Simulation summary

Compound & Symmetry & Theory & Mixing energy relative to NaIrS$_{2}$ and NaIrSe$_{2}$ in the R$\bar{3}$m structure [meV atom⁻¹] \\
\hline
NaIrSeS & Cm & r2SCAN+SOC & 9.637 \\